PBEsol on HSE06 geometries predicts that the complex formed by Zn replacing Al and Zn replacing Al in wurtzite AlN (charge +1, spin 3/2, about Cs symmetry, nucleus: N with 3 Al at 1.89 to 1.91 Å and 1 Zn at 2.17 Å, with the most spin, mean of 2 alike) has an isotropic ¹⁴N hyperfine coupling a of 3.36 MHz, an axial ¹⁴N hyperfine coupling b (A∥ = a + 2b) of 6.28 MHz, a quadrupole coupling eQVzz/h of ¹⁴N of 3.71 MHz and a net spin on the atom (in its Voronoi cell) of 0.413 electrons.